Simulation summary

1. Y$_2$MnSi$_2$ (space group C2/m): r2SCAN ω$_p$ 0.70 eV, v$_F$,rms 1.89 ×10⁵ m/s, figure of merit ρ$_{0λ}$ 219 ×10⁻¹⁶ Ω m², lowest plasma frequency ω$_p$ 0.55 eV, plasma frequency along the direction where it is highest 0.91 eV, resistivity–mean free path product along the best axis 131 ×10⁻¹⁶ Ω m²
2. Sr$_2$IrZn$_7$ (space group P-4m2), recoil-free γ-ray resonance absorption by iridium-193: r2SCAN Ir Mössbauer isomer shift with respect to iridium metal 0.43 mm/s
3. SnP$_4$O$_{12}$ (space group Pbcn): HSE06 theoretical bandgap 5.69 eV
4. Y$_3$Ni$_2$Zn$_4$ (space group C2/m): r2SCAN elastic tensor component C$_{44}$ 22.9 GPa, elastic tensor component C$_{55}$ 21.4 GPa, elastic tensor component C$_{66}$ 28.0 GPa, elastic tensor component C$_{15}$ -8.7 GPa, elastic tensor component C$_{25}$ -13.0 GPa, elastic tensor component C$_{35}$ -15.9 GPa
5. NbCoRuZn (space group F-43m): r2SCAN d ln M/d ln V 6.49, incompressibility K 199 GPa
6. Ba4Cr2TaS9 (space group P321): r2SCAN Ta-projected spin moment magnitude from a calculation with spin-orbit coupling 0.31 μ_B, total spin moment (SOC included) 5.01 μB per formula unit
7. LiPbMnCl$_6$ (space group P-31c): r²SCAN+U net magnetic moment μ 0.44 μB/atom
8. NaCrHfO$_4$ (space group Imma): HSE06 max abs(m) in Cr atomic spheres 2.51 μ_B
9. rhombohedral Rb3Bi3US8 (space group #166): r²SCAN+rVV10 rubidium 4p occupation number per atom 6.0, centre of gravity of the occupied Rb 4p states with respect to the top of the valence band -11.43 eV, bismuth 6s occupation number per atom 2.0, centre of gravity of the occupied Bi 6s states with respect to the top of the valence band -10.51 eV, bismuth 6p occupation number per atom 2.1, uranium 6d occupation number per atom 2.4
10. Sr5Ca2Zn (space group Pbam): r2SCAN E$_{form}$ -0.01 eV atom⁻¹
11. Y$_3$Os (space group Pnma): r2SCAN E$_{form}$ -0.24 eV atom⁻¹
12. ZrNb$_2$Al$_2$ (space group P4/mbm): r2SCAN real part ε$_1$ of the complex permittivity for 633 nm light 6.9, imaginary part of the dielectric function at 633 nm 18
13. Cu(C$_2$SO$_4$F$_3$)$_2$·4H$_2$O (space group P-1): r²SCAN+U+rVV10 E$_{form}$ -1.23 eV atom⁻¹
14. C20H12ClNO4S (space group P-1): r²SCAN+rVV10 nearest-neighbour C–H distance 1.08 Å, nearest-neighbour C–O distance 1.22 Å, C–C nearest-neighbor distance 1.35 Å, nearest-neighbour C–N distance 1.38 Å, nearest-neighbour C–Cl distance 1.74 Å, nearest-neighbour C–S distance 1.75 Å
15. FeIr$_3$ (space group Pmmm): r2SCAN elastic tensor component C$_{11}$ 532 GPa, elastic tensor component C$_{12}$ 231 GPa, elastic tensor component C$_{13}$ 136 GPa, elastic tensor component C$_{22}$ 459 GPa, elastic tensor component C$_{23}$ 230 GPa, elastic tensor component C$_{33}$ 570 GPa
16. BiHgN (space group C2/m): r²SCAN+rVV10 reflectance (λ = 450 nm) 41 %, reflectance (λ = 550 nm) 40 %, reflectance (λ = 633 nm) 43 %, reflectance (λ = 650 nm) 42 %